Calculated properties

## SiO₂/4H-SiC(112̄0), Si atom (bonded to 2 O at 1.61 to 1.63 Å and 2 C at 1.89 to 1.92 Å; bonded to the added C; 0.8 Å into the amorphous SiO2 from the interface) at interstitial C (charge 0; 0.8 Å into the amorphous SiO2 from the interface) in a stack
PBEsol ΔSCF on HSE06 geometries results
remark: atoms' shifts narrowly missed their lab check; one small model of the interface; atoms move off their sites; the frozen core made Si's shifts 12% too large in test molecules
Si 2p BE shift vs. the same atom without the defect: -0.50 eV
initial-state component of the Si 2p CLS vs. the same atom in the defect-free cell: -0.29 eV
final-state contribution to the Si 2p core-level shift relative to the same atom without the defect: -0.21 eV

## hydroxylated monoclinic HfO2(-111), with 2.3 terminal OH and 2.3 bridging OH per nm², band of the torsion of OH bonded to Hf (mixed with the Hf-O stretch of OH bonded to Hf; one mode per cell) at the reacting site before the step OH* + EtSH → SEt* + H2O, 1.3 nm² cell
r2SCAN+rVV10 results
proportion of the band due to the named motion: 66 %

## Mg,O-codoped wurtzite AlN with 2.08% of the cation sites occupied by Mg and 2.08% of the anion sites by O, fully relaxed, single Al₄₇MgN₄₇O SQS, single domain
DFT (PBEsol) results
remark: not checked against measurements
e33: 1.61 C/m²
e31: -0.64 C/m²
e15: -0.35 C/m²
effective e31 of a clamped film: -1.14 C/m²

## melt-quenched amorphous InGaZnO₄ (quench rate 270 K/ps), In atom (bonded to 5 O at 2.04 to 2.22 Å), defect-free quenched configuration #1
r2SCAN meta-GGA results
remark: such values missed their lab check, which had only other elements; a learned potential made the glass
¹¹⁵In NMR quadrupolar coupling parameter C_Q: -215 MHz
asymmetry ηQ of the quadrupole coupling tensor: 0.30

## vapor-phase conversion of Rh(CH₂CHCH₂)₃ to Rh((CH₃)₃CNH)(CH₂CHCH₂)₂ by protonolysis with (CH₃)₃CNH₂ (byproduct CH₃CHCH₂)
r2SCAN-D4//ωB97X-D3(BJ) results
remark: the same calculation in ωB97M-V missed its lab check on activation energies; the saddle lies below the separated products
activation enthalpy ΔH‡ at 298 K for the singlet pathway from isolated reactants: 62.3 kJ mol⁻¹

## WAlB (Cmcm)
LAK results
remark: not checked against measurements
resistivity–mean free path product for transport along a, constant-λ approximation: 14.5 ×10⁻¹⁶ Ω m²
product of bulk resistivity and electron mean free path for current along b, with constant mean free path: 53.9 ×10⁻¹⁶ Ω m²
(ρ₀λ)_c, constant mean free path: 24.4 ×10⁻¹⁶ Ω m²
directionally averaged resistivity–mean free path product, constant-λ approximation: 23.3 ×10⁻¹⁶ Ω m²

## a 6-atom Co cluster on bare β-Mo2N(001), lowest form found, unreacted with the surface
r2SCAN+rVV10 results
remark: this method missed its lab check; rests on an intact structure that is metastable against reacting with the surface; the slab's magnetism may be an artefact; a cluster changed between flat and heaped in this method; the flat form isn't level
energy required to break up into separate 4- and 2-atom clusters on the surface: 0.62 eV
energy required to break up into separate 3- and 3-atom clusters on the surface: 0.37 eV

## amorphous In-Zn oxide (In:Zn = 1:5), O atom (bonded to 1 In and 3 Zn at 1.90 to 2.30 Å), defect-free, quenched sample 1
HSE06 on r2SCAN geometries results
remark: such values missed their lab check; a learned potential made the glass
¹⁷O quadrupolar coupling constant C_Q: -2.07 MHz

## solid Ni(C12H28NP2Se2)2 (C12H28NP2Se2 has SMILES CC(C)P(=[Se])(N=P([Se-])(C(C)C)C(C)C)C(C)C), molecular crystal, SG P1̄, 2 f.u./primitive cell
PBE0-D4//rev-vdW-DF2 results
remark: the same calculation in rev-vdW-DF2 missed its lab check on differences between like compounds
sublimation energy at 0 K without ZPE: 190.6 kJ mol⁻¹
sublimation enthalpy at 298 K from the static energy with a −2RT correction: 185.7 kJ mol⁻¹
DFT-D4 dispersion term in the electronic sublimation energy: 206.9 kJ mol⁻¹

## Cu2O(100) with 5.6 bridging OH per nm² (a model of copper's native oxide), reaction Ru(tmm)(CO)3 → Ru(tmm)(CO)2* + CO (Ru(tmm)(CO)3 = tricarbonyl(trimethylenemethane)ruthenium) at a full inhibitor layer of bis(dimethylamino)dimethylsilane (bound by SiMe2(NMe2)2 + H* → SiC4H12N* + C2H7N; 1.4 per nm²), less one molecule per cell,, 1.43 nm² cell
optB88-vdW//r2SCAN+rVV10 results
remark: not checked against measurements
adsorbed-product state energy with respect to the isolated reactants: -0.01 eV
reaction energy from the separated reactants to the separated products: 0.38 eV

## amorphous Si₃N₄, surface groups: 4.3 NH₂/nm² + 4.3 NH/nm², reaction [C2H3O2]* + Ti(NMe2)4 → NMe2* + [C2H3O2]Ti(NMe2)3 (Ti(NMe2)4 = tetrakis(dimethylamido)titanium) at a full inhibitor layer of acetic acid (bound by AcOH + NH2* → C2H3O2* + NH3; 4.3 per nm²), cell footprint 1.16 nm², gas pressure set to 10 Pa
transition-state theory on ωB97M-V//r2SCAN+rVV10 results
remark: not checked against measurements; its edge-sharing tetrahedra may be unusually reactive; one patch of a glass that a learned potential made; the slab has a lower form; with estimated vibrations
log10 of the rate constant from the adsorbed state in s⁻¹ at 250 °C: -16.6

## low-cristobalite SiO₂(101) (single-silanol coverage: 4.9 nm⁻²), band of the skeletal bend at CH bonded to two C (the lower in wavenumber of 2 such; one mode per cell) at the reacting site after the step O-H* + SiPh(OMe)3 → O-SiPh(OMe)2* + MeOH, cell area 1.6 nm²
DFT (PBEsol) results
remark: not checked against measurements; the product may have lower forms
infrared intensity I⊥ (per cell, field perpendicular to the surface plane): 0.0 km/mol